Computed values

hexagonal Y2Zn6Ge3 (P-62m, #189) by DFT (r2SCAN) => ΔEf -0.44 eV per atom
hexagonal Mn4ZnN3 (P63/mmc, #194) by DFT-PBEsol => length of lattice vector a 2.815 angstrom, lattice parameter c 21.89 angstrom
rhombohedral Ir2PdSn4 (R-3m, #166) by MS-PBEl => DOS within ~0.2 eV of EF 0.417 states/eV per atom
hexagonal Fe3As (P63/mmc, #194) by HSE03 => computed band gap 0.00 eV
tetragonal ordered Ta0.75Nb0.25Zn (I4mm, #107) by DFT (r2SCAN) => ΔEf 0.17 eV per atom
orthorhombic Ti3Ir2NiInAl2 (Amm2, #38), Al_Ir^{×}, 27-atom supercell by DFT (r2SCAN) => DOS within ~0.4 eV of EF 0.428 states/eV per atom
tetragonal Fe3Co4Pt (I4/mmm, #139) by DFT-PBEsol => DOS within ~0.4 eV of EF 0.836 states/eV per atom, spin polarisation in the vicinity of the Fermi level -47.81 %, highest spin magnetic moment among all atomic sites 2.866 μ_B
orthorhombic ordered GeSe0.5Te0.5 (Pmc21, #26), sheet, 2 ML by r2SCAN+rVV10 (remark: doubtful: the cell's symmetry or starting geometry may have kept it from a lower structure) => out-of-plane distance between the outermost atoms 8.832 angstrom
(10-10) hcp barium surface, slab thickness = 11.3 Å by HSE03 => DOS within ~0.2 eV of EF 1.461 states/eV per atom
V3Mo2 (R-3m), (11-20) surface, 6.3 Å film by DFT (LDA) (remark: doubtful: it includes the strain energy of another functional's geometry) => surface energy per unit area 3.34 J m⁻²
Mn2FeCo, (11-20) film, thickness ≈ 7 Å by DFT (LDA) (remark: doubtful) => work function φ 3.99 eV
HfPtNiZn (I-4m2) by PET-OMat-S (machine-learned potential) => atomic volume 15.2 Å^3/atom